DFT results

| crystal | case | functional | remark | result |
|---|---|---|---|---|
| bare (111)-oriented aluminum surface | ordered monolayer of the carboxylic acid C13H26O2 (R-COOH → RCOO* + ½ H2, R = dodecyl) | r2SCAN+rVV10 on rev-vdW-DF2 geometries | this kind of calculation missed its lab check | packing density with the lowest energy per molecule (out of 3.63, 4.15 and 4.84) 4.84 molecules/nm² |
| bare tetragonal SrTiO3(001), TiO2-ended | ordered monolayer of the amine C18H39N (R-NH2 → RNH2*, R = octadecyl) | BEEF-vdW on rev-vdW-DF2 geometries | this kind of calculation missed its lab check | packing density with the lowest energy per molecule (out of 3.3 and 4.95) 3.30 molecules/nm² |
| clean (110) facet of RuAl | ordered monolayer of the phosphonic acid C6H6F9O3P (R-PO(OH)2 → RPO3H* + ½ H2, R = 1H,1H,2H,2H-perfluorohexyl) | optB88-vdW on rev-vdW-DF2 geometries | this kind of calculation missed its lab check; r2SCAN+rVV10's magnetism here may be an artefact | packing density with the lowest energy per molecule (out of 2.28, 2.66 and 3.19) 3.19 molecules/nm² |